When polar o-ZrO₂ with 6.25% of the cations replaced by Ce ((111) film, εxx = εyy = +1%, single SQS cell (Zr₃₀Ce₂O₆₄)) is calculated with r²SCAN+rVV10, the effective CN of Ce is 6.7, the mean interatomic distance from Ce to its bonded neighbors is 2.271 angstrom, the effective CN of Zr is 6.7, the mean interatomic distance from Zr to its bonded neighbors is 2.154 angstrom, the effective CN of O is 3.4 and the mean interatomic distance from O to its bonded neighbors is 2.159 angstrom. We ran r²SCAN+rVV10 on Ce-doped m-Hf₀.₅Zr₀.₅O₂ (P21/c), 12.5 cat% Ce (epitaxially strained to the (111) plane of the polar phase at +2% biaxial strain, in its own lowest-energy orientation, single Hf₁₄Zr₁₄Ce₄O₆₄ SQS) and found that its effective CN of Ce is 6.6, its mean interatomic distance from Ce to its bonded neighbors is 2.255 angstrom, its effective CN of Hf is 6.7, its mean interatomic distance from Hf to its bonded neighbors is 2.133 angstrom, its effective CN of Zr is 6.6 and its mean interatomic distance from Zr to its bonded neighbors is 2.145 angstrom. We ran r²SCAN+rVV10 on non-polar orthorhombic (Pbcn) HfO2 with Ce on 6.25% of the cation sites (stress-free, one quasi-random Hf30Ce2O64 cell) and found that its effective CN of Ce is 5.8, its mean interatomic distance from Ce to its bonded neighbors is 2.229 angstrom, its effective CN of Hf is 5.8, its mean interatomic distance from Hf to its bonded neighbors is 2.083 angstrom, its effective CN of O is 2.9 and its mean interatomic distance from O to its bonded neighbors is 2.088 angstrom. When Ce-substituted Pbca Hf₀.₅Zr₀.₅O₂ (antipolar orthorhombic), Ce/(all cations) = 6.25% (epitaxially strained to the (001) plane of the polar phase at -3% biaxial strain, in its own lowest-energy orientation, single Hf₁₅Zr₁₅Ce₂O₆₄ SQS) is calculated with r²SCAN+rVV10, the effective CN of Ce is 6.7, the mean interatomic distance from Ce to its bonded neighbors is 2.254 angstrom, the effective CN of Hf is 6.8, the mean interatomic distance from Hf to its bonded neighbors is 2.131 angstrom, the effective CN of Zr is 6.8 and the mean interatomic distance from Zr to its bonded neighbors is 2.144 angstrom. We ran r²SCAN+rVV10 on Ce-doped m-HfO₂ (P21/c), 6.25 cat% Ce (epitaxially strained to the (111) plane of the polar phase at +3% biaxial strain, in its own lowest-energy orientation, single Hf₃₀Ce₂O₆₄ SQS) and found that its effective CN of Ce is 6.6, its mean interatomic distance from Ce to its bonded neighbors is 2.252 angstrom, its effective CN of Hf is 6.7, its mean interatomic distance from Hf to its bonded neighbors is 2.132 angstrom, its effective CN of O is 3.4 and its mean interatomic distance from O to its bonded neighbors is 2.136 angstrom. When polar o-Hf₀.₅Zr₀.₅O₂ with 9.38% of the cations replaced by Ce (relaxed lattice parameters and positions (zero stress), one Zr₁₅Hf₁₄Ce₃O₆₄ SQS, no configurational averaging) is calculated with r²SCAN+rVV10, the effective CN of Ce is 6.7, the mean interatomic distance from Ce to its bonded neighbors is 2.267 angstrom, the effective CN of Hf is 6.8, the mean interatomic distance from Hf to its bonded neighbors is 2.136 angstrom, the effective CN of Zr is 6.7 and the mean interatomic distance from Zr to its bonded neighbors is 2.148 angstrom. We ran r²SCAN+rVV10 on tetragonal ZrO₂:Ce (P42/nmc, Ce at 12.5% of cations) (epitaxially strained to the (111) plane of the polar phase at -2% biaxial strain, in its own lowest-energy orientation, single Zr₂₈Ce₄O₆₄ SQS) and found that its effective CN of Ce is 7.5, its mean interatomic distance from Ce to its bonded neighbors is 2.290 angstrom, its effective CN of Zr is 6.7, its mean interatomic distance from Zr to its bonded neighbors is 2.155 angstrom, its effective CN of O is 3.4 and its mean interatomic distance from O to its bonded neighbors is 2.169 angstrom.